r2SCAN predicts that trigonal PdCuSn<sub>2</sub> [P-3m1] has a unit-cell edge length a of 4.096 Å and a lattice constant c of 5.321 Å. r2SCAN+rVV10 predicts that a two-dimensional crystal of orthorhombic PbSnTe<sub>2</sub> [Amm2] (1 monolayer) has a cleavage energy of 0.4 J/m2. PBEsol predicts that orthorhombic TbZn<sub>3</sub> [Pnma] has a density of states within about 0.4 eV of the Fermi energy of 1.947 states/eV per atom, a spin polarization P close to the Fermi level of -76.30 % and a max. atomic spin moment m<sub>s</sub> of 5.937 Bohr magnetons. LDA gives Si-site vanadium in thortveitite-type Sc<sub>2</sub>Si<sub>2</sub>O<sub>7</sub> (1 out of 8) (remark: doubtful: it includes the strain energy of another functional's geometry) an energy of substitution of 2.0 eV.